HfSn3S7Se in R3m, -0.8% isotropic strain within the (0001) plane
functional: SCAN
orientationally averaged effective hole mass (harmonic average): 0.988 m_0

sulvanite Cu3VS4 in P-43m
functional: PET-MAD-S 1.6 (machine-learned potential)
ΔE_f: -0.74 eV atom⁻¹

β-O in R-3m
functional: rVV10
calculated band gap: 1.14 eV

Zr4Co3NiSi4 in I-42m, +1% isotropic strain within the (001) plane
functional: PBEsol
remark: doubtful: the smearing may have much effect on the result
net spin moment: 0.21 Bohr magnetons per atom